DFT results

Crystal & Space group & System & Functional & Remark & Electron effective mass [mₑ] & experimental value \\
\hline
ScB7N8 & Amm2 & - & PBE+D3(BJ) & - & 1.31 & - \\
ScGaO3 & R3c & ε_[0001] = -1%, uniaxial & PBE & - & 0.50 & - \\
Ga7Te10 & R32 & P = 4 GPa & PBEsol & - & 0.29 & - \\
germanium selenide & Cmcm & - & rev-vdW-DF2 & - & 0.24 & - \\
LuScSi2O7 & C2 & -1.5% equibiaxial strain in (001) & vdW-DF-cx & - & 2.06 & - \\
Mg3Zn5O8 & Pm & ε_[001] = -1%, uniaxial & PBE & - & 0.24 & - \\
Hf3ZrO8 & Amm2 & ε = +1.6% along [100], all other strain components zero & optB88-vdW & - & 0.94 & - \\
GaAl3N4 & P-4m2 & -3.6% equibiaxial strain in (110) & r2SCAN & - & 0.38 & - \\
BST50 & P4mm & - & PBEsol & - & 0.56 & - \\
alumina & R-3 & ε_[0001] = +1%, uniaxial & PBE+D3(BJ) & - & 0.39 & - \\
NbFeP & F-43m & - & WC & - & 0.28 & - \\
CdSnO2 & P4/nmm & P = 0.5 GPa & r2SCAN+rVV10 & - & 0.46 & - \\
wolframite-type ScNbO4 & P2/c & -1% biaxial strain in the (001) plane & PBEsol & - & 1.70 & - \\
LaYO3 & P3m1 & +4.5% biaxial strain in the (10-10) plane, other dimensions held & PBE & - & 0.95 & - \\
ZrS2 & Pca21 & - & PBE & - & 0.82 & - \\
Ba3HfTi2O9 & P4mm & - & PBEsol+U & - & 0.68 & - \\
Zn4SiGe3N8 & P1 & ε_[010] = +1.2%, uniaxial & r2SCAN & - & 0.23 & - \\
Ba3SnTi2O9 & P4/mmm & - & PBE & - & 0.67 & - \\
alpha-alane (aluminum hydride) & - & ε = +2% along [0001], all other strain components zero & PBEsol & - & 0.29 & - \\
zinc-blende gallium nitride & F-43m & - & PBEsol & - & 0.16 & electron mass 0.15 m_e (zincblende) \\
cubic potassium cadmium fluoride & - & - & MS2 & - & 0.45 & - \\
Mg2ZnO3 & C2/m & -3% equibiaxial strain in (001) & PBE+D3(BJ) & - & 0.31 & - \\
MgZn5O6 & P-3m1 & -3% uniaxial strain along [11-20], other dimensions held & PBE & - & 0.21 & - \\
CaCdZnS3 & P3m1 & - & PBE & - & 0.18 & - \\
ScPb2SbO6 & P4/mmm & - & optB88-vdW & - & 0.33 & - \\
LuAl3O6 & R3 & - & PBE+D3 & - & 0.37 & - \\
potassium hexachloroniobate(V) & F-43m & - & optB88-vdW & doubtful & 1.53 & - \\
K2ScBO4 & F-43m & - & r2SCAN & - & 0.47 & - \\
w-boron nitride & P63mc & -0.8% equibiaxial strain in (11-20) & PBEsol & - & 0.41 & - \\
Al3P2As & I-4m2 & - & PBE & doubtful & 0.33 & - \\
Sr2BiNbO6 & Amm2 & - & PBEsol & - & 1.68 & - \\
Mg2Cd2Te3Se & C2 & -0.5% equibiaxial strain in (001) & PW91 & - & 0.14 & - \\